| Compound | System | Method | Ni–NH3 bond length [angstrom] | Ni–O(H2O) bond length [angstrom] |
|---|---|---|---|---|
| aqueous-phase [Ni(NH₃)₃(H₂O)₃]2+ | octahedral, triplet | B3LYP-D4/C-PCM with no outer waters | 2.091 | 2.163 |